Computed values

| formula | functional | remark | ΔE‡ for passage through the sheet, relative to the landing site [eV] |
|---|---|---|---|
| single Ti atom on suspended h-BN monolayer with a tetravacancy centred on one N whose 6 edge atoms are each terminated by one H | HSE06+rVV10 on r²SCAN+rVV10 geometries | not checked against measurements | 1.18 |
| one Mg adatom on unsupported graphene with a tri-vacancy | rev-vdW-DF2 on r²SCAN+rVV10 geometries | not checked against measurements; leaving the opening costs more | 0.38 |